Formula & Case & Theory & Remark & Transition-state energy referenced to the vapor-phase reactant [eV] \\
\hline
reaction Ru(cymene)(tmm)* → Ru(cyclo[C(CH(CH3)2)CHCHC(CH2)CHCH])(tmm)* + H* on Ru(0001) precovered with 3.8 NH per nm² & 1.59 nm² cell, cymene: p-cymene, tmm: trimethylenemethane & rev-vdW-DF2 & this method missed its lab check on clean surfaces' barriers; any barrier to entering the layer is left out & -0.71 \\